DFT results

cubic BAs (space group F-43m), Zn-on-B substitution by DFT-HSE06 (remark: this charge state isn't settled) → distance from the Zn atom to its nearest neighbour, As (charge +1) 2.24 Å, displacement of the Zn atom from the lattice site (charge +1) 0.05 Å